Simulation summary

formula	symmetry	case	functional	remark	E_vac − E_F [eV]
Rh-Co compound RhCo₃	P4/mmm	(110) surface, 3.6-Å-thick slab	DFT-r2SCAN	-	4.61
Co-Pt-Al compound Co₄PtAl₅	P4/mmm	(110) surface, 4.0-Å-thick slab	DFT-HSE06	doubtful: the run may have ended in a false, metastable or unconverged electronic or spin state	4.54
Ta5S8	-	W substituting for Ta (site 1 of 3) in a sheet, 1 in 10	DFT-r2SCAN	-	5.90
Mg4La2AuAg	Amm2	(110) surface, 6.0 Å film	DFT-PBEsol	-	3.59
Sc₅SiS₅	C2/m	(100) surface, 11.0-Å-thick slab	BEEF-vdW	-	4.03
Nb-Pt-Cu compound NbPtCu	P-6m2	(11-20) surface, 6.5-Å-thick slab	DFT (LDA)	-	4.79
La3In2Ga	P-3m1	(10-10) surface, 18.8 Å film	DFT-PBEsol	-	3.08
MoReSe₄ (molybdenum rhenium selenide)	Pmmn	freestanding sheet, thickness 1 layer	HSE06+D3(BJ)	-	4.49